formula; functional; remark; Eth (thermochemical, 0 K) [eV]
electron-impact dissociative attachment of RuOBr4 gas forming RuOBr3 and Br⁻; ωB97M-V//ωB97X-D3(BJ); not checked against measurements; -2.32